Computed values

## rhombohedral Zn₂Hg₃Se₂Te₃ (space group R3m), (112̄0) facet, 6.7 Å film
DFT-LDA results
ionization energy: 5.40 eV

## orthorhombic Cu₂AgPt (space group Pmm2)
PET-MAD-S 1.6 (machine-learned potential) results
volume: 14.1 Å³ per atom

## monoclinic NiPtGeSi (space group Pm)
DFT (PBE) results
lattice constant a: 5.489 Å
lattice constant b: 3.533 Å
lattice constant c: 6.006 Å

## cubic Al (space group Fm3̄m), (0 0 1) facet, 18.1 Å film
r2SCAN+D3(BJ) results
surface energy: 1.37 J/m²
experiment: Al (Fm-3m): mean surface energy = 1.14 J/m² (at 23-32% of melting temperature, possibly oxidized surface, void annealing)

## Cu3Au-type Rh₃Hf, Ta_Hf, 1 in 8
DFT (r2SCAN) results
lattice constant a: 3.909 Å
mean distance from the doped site to its 12 nearest neighbours: 2.733 Å
change in volume per atom: -0.535 %

## Sn₄NbTaSe₁₂, atomically thin sheet
DFT (PBEsol) results
formation energy: -0.44 eV per atom

## Mg2HgZn2Te5 (space group R3m), (11-20) surface, 4.5 Å film
RPBE results
remark: doubtful: it includes the strain energy of another functional's geometry
surface energy: 0.15 J/m²

## monoclinic AlGa₅Sb₆ (space group P2), Al_Sb⁰ (next to 1 Al and 3 Ga), 24-atom cell, from the pure elements
DFT (PBE) results
remark: doubtful: it includes the strain energy of another functional's geometry
formation energy: 1.49 eV

## rhombohedral ordered Sn₀.₅Ge₀.₂₅Si₀.₂₅ (space group R3m)
DFT (r2SCAN) results
density of states within about 0.4 eV of the Fermi level: 0.163 states/eV per atom

## cubic PdFe₃N (space group Pm3̄m)
DFT (PBEsol) results
lattice constant a: 3.799 Å
experiment: a = 3.866 Å (perovskite-like, M on 1a corner site)

## tetragonal NiIrAs (space group P4/nmm), Cu_Ni, 25% Cu
DFT (PBEsol) results
remark: doubtful: the average over energy may be far from the value at the Fermi level itself, and can even change the other way
density of states within about 0.4 eV of the Fermi level: 0.357 states/eV per atom

## monoclinic SnZnO₃ (space group C2/m), (0 0 1) facet, 22.9 Å film
DFT (r2SCAN) results
electron affinity: 6.01 eV